First-principles data

At the r²SCAN level, the (110) surface of K2PdSi5S12 in I4/mcm shows a surface energy of 0.1 J/m².
According to r²SCAN, the Mg4S3O16Se(110) surface in P-4m2, no. 115 has a surface energy of 0.5 J/m².
At the r²SCAN level, Zr2ScN2Te in P63/mmc, no. 194 shows a bulk modulus of 167 GPa.
At the r²SCAN level, the (001) surface of BaIrIn4 in Pmma shows a surface energy of 0.7 J/m².